Formula; System; Method; Remark; Common logarithm of the barrier-crossing frequency per free site, in s⁻¹, from the gas at 1 Torr and 600 °C; Common logarithm of the barrier-crossing frequency per free site, in s⁻¹, from the gas at 1 Torr and 800 °C; Common logarithm of the barrier-crossing frequency per free site, in s⁻¹, from the gas at 1 Torr and 1000 °C
otherwise H-covered Si(001)-(2×1) with SB steps (rebonded); reaction SiH2Cl2(g) → SiHCl2* + H* (dissociative adsorption) at two neighbouring rebonded atoms at a step's foot (bare Si and bare Si), slab model with a 4.73 nm² lateral cell; transition-state theory on rev-vdW-DF2//r2SCAN+rVV10; "r2SCAN+rVV10 missed its lab check on barriers; a barrierless path may exist"; 4.5; 4.1; 3.9